Computed values

- BiCrF6 (space group R-3): r2SCAN+U hull distance 43 meV atom⁻¹, density 5.32 g/cm3, formation energy with SOC -2.716 eV per atom
- Mn2(SO4)(OH)2 (space group C2/c): r2SCAN+U ⟨μ_spin(Mn)⟩ including induced moments 5 μB